Computed values

LaYPd$_{2}$ in Amm2 | SevenNet-0 (machine-learned potential) | cell volume per atom 24.2 Å³/atom
KNaSnF6 in P312 | MS1 | formation energy from the elements -2.72 eV/atom
Zr4AgZn in P4/mmm | HSE (remark: doubtful: it includes the strain energy of another functional's geometry) | formation energy from the elements -0.16 eV/atom
LiSeAsS in Pm | PET-OMAD-S (machine-learned potential) (remark: without LO-TO splitting) | maximum zone-center phonon frequency (no LO-TO splitting) 395 cm-1
LaAuCu$_{4}$ in F-43m | WC | cell volume per atom 15.3 Å³/atom
ordered AlAs$_{0.75}$Sb$_{0.25}$ in Pmm2, +0.5% isotropic strain within the (001) plane | r²SCAN | strain-induced change in total energy 0.414 meV atom⁻¹ | half-trace of the in-plane stress tensor (compression negative) 0.544 GPa
O in Cmcm, at 6 GPa | vdW-DF-cx | cell volume per atom 9.6 Å³/atom
B$_{4}$PAsSb$_{2}$ in Amm2 | GGA-PBEsol | frequency of the lowest Γ-point optical mode (negative values denote imaginary frequencies) 95.41 cm-1
W2MoSi6 in Fmmm | r2SCAN+SOC | formation energy from the elements -0.35 eV/atom
PdCuSn$_{4}$ in P4/mmm | HSE | calculated energy gap 0.00 eV
Sc$_{2}$InAl$_{3}$Sb$_{6}$ in Pm | r²SCAN | formation energy from the elements -0.31 eV/atom
ZrV$_{5}$Au$_{2}$ in P-4m2 | SCAN+rVV10 | mean density of states in a window of roughly ±0.4 eV centred on E$_{F}$ 1.218 states/eV per atom